Co-for-W substitution at the (112)[1-10] symmetric tilt grain boundary in WSi2 with the C11b structure, area per solute atom of 0.82 nm² / PBEsol (remark: not checked against measurements) / segregation energy from a substitutional site in bulk WSi2 (negative if bound) (most stable site) -0.68 eV